- MgCdHg2Se4 [P3m1]: PBEsol (remark: without LO-TO splitting) highest Γ-point phonon frequency 279 1/cm